Calculated properties

Q: What does rev-vdW-DF2 give for the reaction between adsorbed Sc(CH3CH(CH2)CH3)Br2 and adsorbed atomic hydrogen giving adsorbed ScBr2 and CH3CH(CH3)CH3 on the (111) surface of Al3Sc terminated by aluminum and scandium (remark: the saddle is only one stage's, and another may be higher; DFT didn't follow the whole path)?
A: The Sc-C separation at the saddle point for the dissociating bond is 2.33 angstrom, the carbon-hydrogen distance in the activated complex (bond being formed) is 1.63 angstrom, the abs(ν_imag) at the TS, rigid slab is 847 1/cm, the net atomic Bader charges summed over the adsorbate in the transition state is -0.68 e and the ZPE difference between transition state and initial state is -0.01 eV.